Calculated properties

Within r²SCAN+D3(BJ), substitutional nitrogen on the sulfur site (N_S) (next to 3 Mo) in TiMo3S2Se6 in Cm (1 in every 4 substituted) is found to have an electronic DOS in a window of about ±0.4 eV centered on the Fermi energy of 0.327 states/eV per atom. MgPd5Ga in P4/mmm was studied in LDA, where its electronic DOS in a window of about ±0.4 eV centered on the Fermi energy equals 0.737 states/eV per atom. Substitutional iodine on the sulfur site (I_S) (next to 3 Mo) in TaMoS4 in P-6m2 (1 in every 16 substituted) was studied in optB88-vdW, where its electronic DOS in a window of about ±0.4 eV centered on the Fermi energy equals 0.430 states/eV per atom. Within r²SCAN+SOC, substitutional arsenic on the germanium site (As_Ge) in HfPdGe in P6_3mc (1 in every 12 substituted) is found to have an electronic DOS in a window of about ±0.4 eV centered on the Fermi energy of 0.264 states/eV per atom. Within vdW-DF3-opt2, substitutional bromine on the tellurium site (Br_Te) (next to 3 Hf) in HfSnSe2Te2 in P3m1 (1 in every 8 substituted) is found to have an electronic DOS in a window of about ±0.4 eV centered on the Fermi energy of 0.350 states/eV per atom. Pd5AuCu2 in I4/mmm was studied in vdW-DF-cx, where its electronic DOS in a window of about ±0.4 eV centered on the Fermi energy equals 0.904 states/eV per atom. Within r²SCAN+D3(BJ), substitutional sulfur on the selenium site (S_Se) (next to 2 Ir and 1 Ni) in IrNiSe4 in C2/m (1 in every 24 substituted) is found to have an electronic DOS in a window of about ±0.4 eV centered on the Fermi energy of 0.412 states/eV per atom. Substitutional bismuth on the silicon site (Bi_Si) in Co3Al3Si in R-3m (1 in every 4 substituted) was studied in HSE, where its electronic DOS in a window of about ±0.4 eV centered on the Fermi energy equals 0.254 states/eV per atom, its spin polarization near EF equals 16.42 % and its largest local spin magnetic moment μ_spin equals 0.910 μB. A neutral vacant palladium site (Va_Pd) in Mg4Pd3 in R-3 (28-atom supercell) was studied in LDA (remark: doubtful), where its electronic DOS in a window of about ±0.4 eV centered on the Fermi energy equals 0.392 states/eV per atom. Within GGA-PBEsol, substitutional tantalum on the scandium site (Ta_Sc) in YScPd in P31m (1 in every 9 substituted) is found to have an electronic DOS in a window of about ±0.4 eV centered on the Fermi energy of 1.028 states/eV per atom. SnGeSi4 in P-3m1 was studied in optB86b-vdW, where its electronic DOS in a window of about ±0.4 eV centered on the Fermi energy equals 0.125 states/eV per atom. Within r²SCAN, substitutional nickel on the iron site (Ni_Fe) in L12 Fe3Ge (1 in every 24 substituted) is found to have an electronic DOS in a window of about ±0.4 eV centered on the Fermi energy of 0.484 states/eV per atom, a spin polarization near EF of -10.63 %, a net magnetic moment of the simulation cell (spin only) of 60.5 μB and a largest local spin magnetic moment μ_spin of 2.767 μB. TiHf2NbC4 in R3m was studied in HSE, where its electronic DOS in a window of about ±0.4 eV centered on the Fermi energy equals 0.176 states/eV per atom. Within GGA-PBEsol, a neutral aluminum-on-arsenic antisite defect (Al_As) (next to 1 Al and 3 Ga) in GaAlNAs in Cm (36-atom supercell) is found to have an electronic DOS in a window of about ±0.4 eV centered on the Fermi energy of 0.156 states/eV per atom. NbW3S3Se5 in Pm was studied in optB88-vdW, where its electronic DOS in a window of about ±0.4 eV centered on the Fermi energy equals 0.268 states/eV per atom. A neutral vacant hafnium site (Va_Hf) (next to 1 N and 2 O) in Hf4NO in P-1 (36-atom supercell) was studied in HSE12, where its electronic DOS in a window of about ±0.4 eV centered on the Fermi energy equals 0.315 states/eV per atom. Within GGA-PBEsol, a neutral Ge-on-Si antisite in Zr4GeSi in P4/mcc (24-atom cell) is found to have an electronic DOS in a window of about ±0.4 eV centered on the Fermi energy of 0.587 states/eV per atom. Within r²SCAN, Fe2Te in P-3m1 is found to have an electronic DOS in a window of about ±0.4 eV centered on the Fermi energy of 0.492 states/eV per atom, a spin polarization near EF of -31.15 % and a largest local spin magnetic moment μ_spin of 2.967 μB. Within r²SCAN+SOC, P substituting for As in MgPd7As2Te2 in I4/mmm (1 in 4) is found to have an electronic DOS in a window of about ±0.4 eV centered on the Fermi energy of 0.393 states/eV per atom. Within rSCAN, LuNbSi in P4/nmm is found to have an electronic DOS in a window of about ±0.4 eV centered on the Fermi energy of 0.701 states/eV per atom. Within OFR2, Re substituting for Al (6-fold site) in Cu2Al3 in P-3m1 (1 in 18) is found to have an electronic DOS in a window of about ±0.4 eV centered on the Fermi energy of 0.329 states/eV per atom. Within HSE, substitutional sulfur on the tellurium site (S_Te) (site 2 of 2) in Pd13Te3 in Fd-3m (1 in every 6 substituted) is found to have an electronic DOS in a window of about ±0.4 eV centered on the Fermi energy of 0.442 states/eV per atom. Hf2Zr2C in C2/m was studied in r²SCAN, where its electronic DOS in a window of about ±0.4 eV centered on the Fermi energy equals 0.711 states/eV per atom, its modulus of rigidity (Hill average) equals 65.77 GPa, its VRH-averaged elastic modulus E equals 166.8 GPa, its Poisson's ratio νH in the Hill approximation equals 0.268, its vL (polycrystal) equals 4.663 km/s and its polycrystalline transverse sound velocity equals 2.625 km/s. Within HLE17, Ti2AsPSe8 in C2/m is found to have an electronic DOS in a window of about ±0.4 eV centered on the Fermi energy of 0.413 states/eV per atom.